Simulation summary

Y2ScAlO6 [R-3, #148], (11-20) surface, 5.5 Å thick layer | HSE03 | ionization potential (IP): 6.85 eV